{"formula": "perovskite-type BaTiO3 with 1 Zn on the Ti sublattice and 1 vacancy on the O sublattice per 8 formula units", "case": "lowest arrangement found, stress-free, space group Cm, pseudocubic axes a ≤ b ≤ c", "xc": "DFT-LDA", "remark": "not checked against measurements; includes local shifts around the defects", "mean polar displacement of Ti along a [Å]": 0.029, "mean polar displacement of Ti along b [Å]": 0.029, "mean polar displacement of Ti along c [Å]": 0.043}